| Compound | Symmetry | Theory | V_zz at the Pt nucleus [×10²¹ V/m²] | Quadrupole asymmetry parameter for platinum |
|---|---|---|---|---|
| La3Pt2Au3 | Cmcm | r2SCAN | 23.8 | 0.93 |